{"formula": "La4Ni2Zn2BC", "sg": "I4/mmm", "xc": "HSE06 hybrid DFT", "density of states within about 0.2 eV of the Fermi level [states/eV per atom]": 0.584}
{"formula": "TaMo2", "sg": "P4/mmm", "xc": "DFT (PBEsol)", "resistivity times mean free path, ρλ (in the basal plane) [10⁻¹⁶ Ω m²]": 7.508, "resistivity times mean free path, ρλ (along c) [10⁻¹⁶ Ω m²]": 7.958, "Poisson's ratio (Hill average)": 0.317, "longitudinal speed of sound in a polycrystal [km/s]": 5.583, "transverse speed of sound in a polycrystal [km/s]": 2.891, "elastic Debye temperature [K]": 382.5}
{"formula": "Ba2CdSbO6", "sg": "Fm-3m", "xc": "r²SCAN+D3(BJ)", "energy of formation [eV per atom]": -2.1}
{"formula": "Nb4W5", "sg": "P-3m1", "xc": "r2SCAN meta-GGA", "remark": "doubtful", "density of states within about 0.2 eV of the Fermi level [states/eV per atom]": 0.544}
{"formula": "Si7Ge9", "sg": "P3m1", "case": "+0.8% uniaxial strain along [0001]", "xc": "DFT-LDA", "energy relative to the unstrained cell [meV/atom]": 0.791, "uniaxial stress, positive in tension [GPa]": 1.522}
{"formula": "BeZn3STe3", "sg": "R3m", "xc": "HSE06 hybrid DFT", "lowest optical phonon at the zone centre (negative if imaginary) [cm⁻¹]": 64.91}
{"formula": "Mg3Hf3Ir3In2Ga", "sg": "Imm2", "xc": "HSE06 hybrid DFT", "highest zone-centre vibration of the computed cell [cm⁻¹]": 325.8, "energy of mixing from MgHfIrIn and MgHfIrGa in the F-43m structure [meV/atom]": 2.269}
{"formula": "Sn3Pb5O12", "sg": "P1", "xc": "HSE06 hybrid DFT", "computed band gap [eV]": 1.7}
{"formula": "ordered In0.5Ga0.5Sb", "sg": "Cm", "xc": "HISS", "computed band gap [eV]": 0.7, "experiment": "In0.5Ga0.5Sb (alloy, F-43m): band gap = 0.34 eV"}
{"formula": "ordered Rb0.5Li0.5I", "sg": "Immm", "xc": "vdW-DF", "energy of formation [eV per atom]": -1.9}
{"formula": "RuSn2", "sg": "I4/mcm", "xc": "DFT-LDA", "density of states within about 0.2 eV of the Fermi level [states/eV per atom]": 0.627}
{"formula": "Mg3Zn2Se2Te3", "sg": "R3m", "xc": "r2SCAN meta-GGA", "volume [Å³ per atom]": 29}
{"formula": "BaCaNi", "sg": "P21/m", "xc": "r2SCAN meta-GGA", "lowest optical phonon at the zone centre (negative if imaginary) [cm⁻¹]": 45.54}
{"formula": "ordered In0.5Al0.5N", "sg": "P3m1", "case": "at 7.5 GPa", "xc": "r2SCAN meta-GGA", "change in volume [%]": -4.029}
{"formula": "FrInS2", "sg": "C2/c", "xc": "r2SCAN meta-GGA", "energy of formation [eV per atom]": -1.1}
{"formula": "Sr2ZnAl", "sg": "R3m", "xc": "r2SCAN meta-GGA", "volume [Å³ per atom]": 36}